DFT results

Calculations on Ti3Mo5 (Amm2) with DFT (PBEsol) yield an enthalpy of formation of -0.1 eV atom⁻¹.
With DFT (PBEsol), we obtain for rhombohedral C₂Mo₂Nb (R-3m) an enthalpy of formation of -0.3 eV atom⁻¹.
Calculations on rhombohedral BaHfLaO₆Sc (R3) with r2SCAN+D3(BJ) yield an enthalpy of formation of -3.6 eV atom⁻¹.
Calculations on MgHg6Se5Te2 (R3m) with N12 yield an enthalpy of formation of -0.2 eV atom⁻¹.
With r2SCAN+D4, we obtain for MgCd4Se4S (P1) (remark: doubtful: it includes the strain energy of another functional's geometry) an enthalpy of formation of -0.9 eV atom⁻¹.
Calculations on orthorhombic ordered Hg₀.₈Zn₀.₂Se₀.₄Te₀.₆ (Imm2) with DFT (r2SCAN) yield an enthalpy of formation of -0.3 eV atom⁻¹.
Calculations on cubic AlAuLiY (F-43m) with SCAN yield an enthalpy of formation of -0.8 eV atom⁻¹.
Calculations on monoclinic Br₆Ge₂Pb (C2/m) with DFT (PBEsol) (remark: doubtful: it relaxed to a cell whose proportions differ from the given one's by over 8%) yield an enthalpy of formation of -0.8 eV atom⁻¹.
Calculations on monoclinic Ba₂O₅Sb₂ (P2₁/c) with DFT-LDA yield an enthalpy of formation of -2.4 eV atom⁻¹.
Calculations on orthorhombic B₂Mn₃Pd (Fmm2) with hybrid DFT (HSE06) yield an enthalpy of formation of 0.0 eV atom⁻¹.
With DFT (PBEsol), we obtain for tetragonal Al₄CaZn₃ (P4/mmm) an enthalpy of formation of -0.2 eV atom⁻¹.
With DFT-LDA, we obtain for hexagonal Be₅Sc (P6/mmm) an enthalpy of formation of -0.2 eV atom⁻¹.
With hybrid DFT (HSE06), we obtain for tetragonal AsAuPd₅ (P4/mmm) (remark: doubtful: it includes the strain energy of another functional's geometry) an enthalpy of formation of -0.4 eV atom⁻¹.
Calculations on triclinic scandium thiophosphate (P-1) with r2SCAN+D3(BJ)-ATM yield an enthalpy of formation of -1.2 eV atom⁻¹.
With HSE06+D3(BJ), we obtain for triclinic AuCl₆Hf (P-1) an enthalpy of formation of -1.3 eV atom⁻¹.
With rVV10, we obtain for monoclinic CaCd₃Cl₄F₄ (Pm) an enthalpy of formation of -2.2 eV atom⁻¹.
With DFT (PBEsol), we obtain for tetragonal ordered ZnSn₀.₅Ge₀.₅Bi₂ (I-4) an enthalpy of formation of 0.1 eV atom⁻¹.
Measurements on HfRh (phase not stated) find a formation enthalpy of -191.6 kJ/mol (calorimeter at 1400 K, high-temperature mixing calorimetry). With DFT (PBEsol), we obtain for HfRh (Cmcm) an enthalpy of formation of -0.8 eV atom⁻¹.
With RPA@r2SCAN, we obtain for rhombohedral AlCZr₂ (R-3m) an enthalpy of formation of -0.7 eV atom⁻¹.
Calculations on tetragonal CaCoFeP₂ (I-4m2) with MACE-MPA-0 (machine-learned potential) yield an enthalpy of formation of -0.9 eV atom⁻¹.
Calculations on hexagonal ordered Nb₂In₀.₅Al₀.₅C (P-6m2) with DFT (r2SCAN) yield an enthalpy of formation of -0.6 eV atom⁻¹.
With hybrid DFT (HSE06), we obtain for Hf2Ti2As (P-3m1) an enthalpy of formation of -0.2 eV atom⁻¹.
Calculations on MgZr2Sn (P4/mmm) with hybrid DFT (HSE06) (remark: doubtful: it includes the strain energy of another functional's geometry) yield an enthalpy of formation of -0.3 eV atom⁻¹.
With PET-OMat-S (machine-learned potential), we obtain for Zr2Co2Au (Immm) an enthalpy of formation of -0.4 eV atom⁻¹.
With OFR2, we obtain for orthorhombic OSnTi₂ (Cmmm) an enthalpy of formation of -1.2 eV atom⁻¹.
With hybrid DFT (HSE06), we obtain for tetragonal NiPtRhW (I-4m2) an enthalpy of formation of -0.3 eV atom⁻¹.
Calculations on rhombohedral HfI₆Li₂ (R-3) with r2SCAN+rVV10+SOC yield an enthalpy of formation of -1.5 eV atom⁻¹.
Calculations on hexagonal CuNi₂Ru (P-6m2) with PET-OMat-S (machine-learned potential) yield an enthalpy of formation of 0.1 eV atom⁻¹.
With PET-OMAD-S (machine-learned potential), we obtain for trigonal SSe₂Te₃Zn₆ (P3m1) an enthalpy of formation of -0.5 eV atom⁻¹.
Calculations on Hg4CdSe4Te (Imm2) with MACE-MPA-0 (machine-learned potential) yield an enthalpy of formation of -0.3 eV atom⁻¹.
With PBEsol+D3(BJ), we obtain for NaLi2Se2S7 (Imm2) (remark: doubtful: it includes the strain energy of another functional's geometry) an enthalpy of formation of -0.5 eV atom⁻¹.
Calculations on orthorhombic NbRuTa (Fmmm) with SevenNet-l3i5 (machine-learned potential) yield an enthalpy of formation of -0.2 eV atom⁻¹.